Calculated properties

the aqueous cleavage of the Al-O bond of AlCl2(H2O)-OAl(OH)2(H2O) (a cluster model of Al2O3) by F⁻ (3 further explicit waters, etchant at 1 mol/L, a path on which the metal first binds the new group) was studied in ωB97M-V/C-PCM//B3LYP-D4 (remark: this method missed its lab check; the change with temperature is unreliable; the metal has fewer neighbors than in many solids, so may react far more easily than its film; the metal may hold too few waters; ωB97M-V's barriers on metals are below measured ones; forms with a further bridge, which can be much lower, were left out), where its log10 of the Eyring rate per bond in s⁻¹ (80 °C, 1 mol/L of etchant) equals 4.5.

Si-terminated C49-TiSi2(021) with subsurface interstitial O (axes a < c < b, the most weakly bound atom of an adsorbed layer of 9.8 O atoms/nm² (8 per cell), with the others left on the surface, most stable site up to 2.37 Å deep) was studied in r²SCAN+rVV10 on rescaled rev-vdW-DF2 geometries (remark: the same calculation in rev-vdW-DF2 missed its lab check on pure metals; the real surface would probably be partly covered by its own adatoms; the layer reconstructs the surface, and other reconstructions may be lower; a whole plane shifted sideways, so it may depend on the slab's size; metastable, as a structure with another adatom moved lies over 1 eV lower), where its energy relative to O on the surface equals 0.58 eV.

Within LAK with a full core hole on r²SCAN geometries, an O atom (neighbours Zn at 1.96 Å (which has 4 O), Zn at 2.00 Å (4 O), Zn at 2.05 Å (4 O), Zn at 2.19 Å (4 O), In at 2.60 Å (6 O)) in non-crystalline In–Ga–Zn oxide with [In]:[Ga]:[Zn] = 1:3:6 (non-defective cell, melt-quench realization 5, spectrum broadened by 1 eV, photon energies calibrated using the experimental ZnO peak) (remark: not checked against measurements; a learned potential made the glass) is found to have a peak cross-section of the O K-edge absorption (1st of 2 peaks) of 1.15 Mb and a peak cross-section of the O K-edge absorption (2nd of 2 peaks) of 0.51 Mb.

an intermediate formed when Zr(CH3)2Cl2 undergoes gas-phase ligand exchange with Al(CH3)3 to yield Zr(CH3)3Cl and Al(CH3)2Cl (on the singlet surface, new bonds made with the old ones still present) was studied in ωB97X-D3(BJ), where its entropy at 298 K and 1 bar relative to the separated reactants equals -200.2 J/(mol K), its Zr-Al distance (additional bond between the two reactants) equals 2.81 Å, its Zr-Al Mayer bond order (additional bond between the two reactants) equals 0.14, its Zr-C distance (additional bond between the two reactants) equals 2.70 Å, its Zr-C Mayer bond order (additional bond between the two reactants) equals 0.29 and its total Hirshfeld charge on the first reactant's atoms equals -0.08 e.